First-principles data

| Crystal | Symmetry | Case | lab value | Functional | Remark | Result |
|---|---|---|---|---|---|---|
| ZnAsS3 | C2/m | - | - | PBEsol+D3(BJ) | - | theoretical Eg^dir 1.383 eV |
| Li-Ti-Rh-Pb compound LiTiRhPb | F-43m, no. 216 | +1% uniaxial deformation along [001] | - | PBEsol | - | theoretical Eg^dir 1.376 eV |
| CdZn4Se4Te | Imm2 | - | - | HSE06 | - | theoretical Eg^dir 1.626 eV |
| ScGaAlN3 | Imm2 | +0.75% uniaxial strain along [010] | - | HSE06 | - | theoretical Eg^dir 3.378 eV |
| In4GaP3As2 | R3m, no. 160 | - | - | HSE06 | - | theoretical Eg^dir 0.667 eV |
| ordered Si0.5Ge0.5O2 | P1, no. 1 | +1% biaxial strain parallel to (100) | - | LDA | - | theoretical Eg^dir 4.344 eV |
| GaAlAsSb | P3m1, no. 156 | P = 6 GPa | - | TASK | - | theoretical Eg^dir 1.701 eV |
| GaAl5P5As | Cm | +2% biaxial strain in the (001) plane | - | HSE06 | - | theoretical Eg^dir 2.501 eV |
| Mg3HgS4 | Cmmm | +5.4% shear strain between [100] and [010] | - | PBEsol | doubtful: the gap is so narrow that the bands may be crossed or inverted | theoretical Eg^dir 0.144 eV |
| Al2B2P3Sb | R3m, no. 160 | - | - | HSE06 | - | theoretical Eg^dir 1.439 eV; hole effective mass mh* harmonically averaged over directions 0.300 mₑ |
| Al4PAs2Sb | R3m, no. 160 | +2% uniaxial deformation along [0001] | - | PBE0 | - | theoretical Eg^dir 1.992 eV |
| BeHg3S4 | I-42m | -0.5% biaxial strain in the (001) plane | - | HSE06 | - | theoretical Eg^dir 1.387 eV; E(ε) − E(0) 0.257 meV/atom; mean biaxial stress (tension positive) -0.369 GPa |
| AlB2N3 | Imm2, no. 44 | under biaxial strain of +2% in the (010) plane, other dimensions fixed | - | LAK | - | theoretical Eg^dir 4.544 eV |
| TeSe2 | C2/m, no. 12 | under biaxial strain of -4.5% in the (100) plane, other dimensions fixed | - | PBE0 | - | theoretical Eg^dir 1.947 eV |
| delafossite AgAlO2 | R-3m, no. 166 | - | - | r²SCAN | - | theoretical Eg^dir 3.342 eV |
| AgC2N3 | Cmcm, no. 63 | - | - | MS1 | - | theoretical Eg^dir 3.313 eV |
| MgCd3Te4 | Pmm2 | - | - | DD-r²SCANH | - | theoretical Eg^dir 2.302 eV |
| sodium lithium calcium phosphide Na2Li2CaP2 | R-3m, no. 166 | -2.4% uniaxial deformation along [1-100] | - | RS-DDH | - | theoretical Eg^dir 2.095 eV |
| rocksalt PbSe | - | -1.2% uniaxial deformation along [111] | unstrained PbSe (rocksalt, Fm-3m): smallest direct gap = 0.29 eV (300 K) | N12 | - | theoretical Eg^dir 0.373 eV |
| indium gallium aluminum phosphide InGaAl2P4 | P-42m, no. 111 | - | - | HSE06 | - | theoretical Eg^dir 2.328 eV |
| ordered Sn0.125Si0.875 | Cm, no. 8 | - | - | GW (G₀W₀@HSE06) | - | theoretical Eg^dir 1.191 eV |
| magnesium hafnium zirconium nitride Mg2HfZrN4 | P2/m, no. 10 | under biaxial strain of +3.6% in the (010) plane, other dimensions fixed | - | PBEsol | - | theoretical Eg^dir 1.054 eV |
| SbTlF6 | R-3, no. 148 | - | - | HSE06 | - | theoretical Eg^dir 6.165 eV; hole effective mass mh* harmonically averaged over directions 1.960 mₑ; arithmetic mean of the Voigt and Reuss shear moduli 2.98 GPa; Hill Young's modulus EH 7.23 GPa; elastic tensor component C11 8.09 GPa; elastic tensor component C12 0.19 GPa |
| PdTeO3 | P2_1/m, no. 11 | -0.5% biaxial strain parallel to (001) | - | rMGGAC | - | theoretical Eg^dir 1.265 eV |